First-principles data

Calculations on C on the Si site (C_Si) (next to 3 Si and 1 Sn) in SnSi7 (P-43m) (1 in 28) with PBE yield a substitution energy of 1.42 eV.